First-principles data

Formula, Symmetry, System, Theory, Remark, Result
tetragonal Ba2Zn3As2O2, I4/mmm, -, r2SCAN meta-GGA, -, me* in the ab plane 0.17 m_0; me*[001] 1.0 m_0
trigonal cesium plutonium bromide Cs3Pu2Br9, P-3m1, -, r2SCAN+rVV10, -, E_f -2.01 eV atom⁻¹
LaAu4Al4, P42/nmc, -, r2SCAN meta-GGA, -, unscreened Drude plasma frequency ħω_p 4.45 eV; lowest unscreened intraband plasma energy over electric-field directions 3.52 eV; lowest plasmon energy ħω_pl 12.62 eV; plasmonic figure of merit −ε′/ε″ at 633 nm 0.26; solar absorptance at zero transmittance 36 %; visible light transmittance of a 10 nm film 22 %
hexagonal calcium tantalum sulfide CaTa3S6, P63/mcm, -, r2SCAN meta-GGA, -, ε2^inter(0.5 eV) 0.59; ε2^inter(0.75 eV) 0.00; ε2^inter(1 eV) 0.00; ε2^inter(1.25 eV) 0.00; ε2^inter(1.5 eV) 0.00; ε2^inter(2 eV) 1.5
triclinic C8H10O4, P-1, -, r2SCAN + SOC, -, spin splitting ΔEVB 0.00 meV; valence-band spin-splitting coefficient α 0.00 eV Å; CB spin splitting 0.00 meV; spin-splitting coefficient α for conduction electrons 0.00 eV Å
trigonal rubidium cadmium nickel fluoride Rb3Cd2NiF9, P-3m1, -, r2SCAN+U, -, calculated VBM–CBM gap 4.21 eV
cubic intermetallic Sc4CoGa12, Im-3m, -, r2SCAN meta-GGA, -, calculated VBM–CBM gap 0.00 eV
monoclinic rubidium neodymium holmium telluride Rb3Nd2HoTe6, C2/m, -, r2SCAN+rVV10 shifted to the HSE06 gap, 4f levels left out, calculated energy difference ΔE (absorption onset minus band gap) 0.80 eV; optical absorption edge at 10 μm⁻¹ (direct transitions only) 2.83 eV; α_direct at λ = 589 nm 0.00 per μm; η_max of an ideal 0.5 μm thick solar cell (direct transitions only) 5.7 %
tetragonal strontium calcium tin oxide SrCa2SnO, P4/mmm, -, r2SCAN meta-GGA, -, nearest-neighbour bond length d(Ca–O) 2.44 angstrom; nearest-neighbour bond length d(Sr–O) 2.52 angstrom; nearest-neighbour bond length d(Sr–Sn) 3.45 angstrom
monoclinic SrCu(OH)4·H2O, P2/c, -, r2SCAN+U, -, E_f -1.42 eV atom⁻¹
MnFeZnN, R3m, -, r2SCAN meta-GGA, -, average Bader charge of Mn 0.90 e; average Bader charge of Fe 0.75 e; average Bader charge of Zn -0.15 e; average Bader charge of N -1.49 e
Zr2ZnAl, I4/mmm, -, r2SCAN meta-GGA, -, unscreened Drude plasma frequency ħω_p 4.14 eV; lowest unscreened intraband plasma energy over electric-field directions 2.77 eV; lowest plasmon energy ħω_pl 15.80 eV; plasmonic figure of merit −ε′/ε″ at 633 nm 0.03; solar absorptance at zero transmittance 43 %; visible light transmittance of a 10 nm film 29 %
tetragonal intermetallic LiSrMgAu2, I-4m2, -, r2SCAN meta-GGA, -, "plasma frequency ωp 4.97 eV; Fermi velocity vF (rms) 7.16 ×10⁵ m/s; resistivity–mean free path product (ρλ) 15.8 ×10⁻¹⁶ Ω m²; ωp,min 4.48 eV; plasma frequency along the direction where it is highest 5.81 eV; ρ0λ along the best axis 12.8 ×10⁻¹⁶ Ω m²"
monoclinic GeTe2O6, C2/c, -, r2SCAN meta-GGA, -, VB1–VB2 splitting 0.32 eV
monoclinic ZnVO(PO4), C2/c, -, r2SCAN+U shifted to the HSE06 gap, -, refractive index at 589 nm normal to the bc plane 1.77; refractive index for 589 nm light polarised parallel to the b-axis 1.83; refractive index at 589 nm for light polarized along c 1.96
rhombohedral La3O3S, R-3, -, r2SCAN shifted to the HSE06 gap, -, refractive index for 589 nm light polarised normal to the c axis 1.99; refractive index at 589 nm for light polarized along c 2.34
Gd3B2N4, Immm, -, r2SCAN meta-GGA, -, V/N 12.4 Å3/atom
trigonal intermetallic La2Ir, P-3m1, 193Ir Mössbauer parameters, r2SCAN+rVV10, -, Ir isomer shift δ (vs. Ir metal) 3.84 mm/s
tetragonal intermetallic Ca3ZrRh4, P4/mmm, -, r2SCAN meta-GGA, -, ρλ along the worst axis 15.4 ×10⁻¹⁶ Ω m²
MnFeSe2, P-4m2, -, r2SCAN+rVV10, -, me* 2.10 m_0
tetragonal calcium cerium protactinium oxide CaCePa2O8, I-4m2, -, r2SCAN meta-GGA, -, Pugh ratio (K/G) 2.54; longitudinal sound velocity 6.05 km/s; transverse elastic wave velocity vt 3.07 km/s; average elastic wave velocity vm 3.45 km/s; Debye temperature (ΘD) 436 K; minimal lattice thermal conductivity (k_min) 1.2 W/(m K)
orthorhombic scandium iridium oxide Sc3IrO7, C2221, -, r2SCAN meta-GGA, -, mean local plus induced spin moment per Ir atom 1.9 Bohr magnetons
monoclinic copper magnesium fluoride CuMgF5, P21/c, -, r2SCAN meta-GGA, -, Cu 3d orbital occupancy per atom 8.6; occupied Cu 3d band center relative to the valence band maximum -3.28 eV; F 2p orbital occupancy per atom 5.7; occupied F 2p band center relative to the valence band maximum -1.99 eV
cubic Ba2GaSbO6, Fm-3m, -, r2SCAN meta-GGA, -, O NQR frequency ν_NQR (highest line) 2.30 MHz
BiN3S4Cl4, P-1, -, r2SCAN+rVV10, -, ∂Eg/∂p -25.5 meV/GPa; calculated V(dE_g/dV) 0.37 eV; calculated aV (lowest direct gap) -0.03 eV; K 14.6 GPa
monoclinic SbTe3, C2/m, -, r2SCAN+rVV10, -, real part of the dielectric function at 633 nm -31; imaginary permittivity ε″ at 633 nm 5.4
orthorhombic Li2CeSbS4, Imma, -, r2SCAN meta-GGA, -, V/N 21.8 Å3/atom
PtAlSe4, P2/m, -, r2SCAN+rVV10, -, reflectivity at 450 nm 41 %; reflectivity at 550 nm 41 %; reflectivity at 633 nm 40 %; reflectivity at 650 nm 40 %
monoclinic yttrium scandium selenide Y2Sc3Se6, C2/m, -, r2SCAN meta-GGA, -, absorptive part ε2 of the interband dielectric function averaged from 800 to 2500 nm 8.6
rhombohedral rubidium potassium zinc bromide RbK3Zn4Br12, R32, -, r2SCAN+rVV10, -, V/N 40.5 Å3/atom
trigonal CsSnAsBr6, P312, -, r2SCAN+rVV10, -, nearest-neighbour bond length d(As–Br) 2.66 angstrom; nearest-neighbour bond length d(Sn–Br) 2.97 angstrom; nearest-neighbour bond length d(Cs–Br) 3.55 angstrom
MnPd6Al5, Cmmm, -, r2SCAN meta-GGA, -, ⟨V_Bader⟩(Mn) 11.0 Å^3; ⟨V_Bader⟩(Pd) 21.2 Å^3; ⟨V_Bader⟩(Al) 6.8 Å^3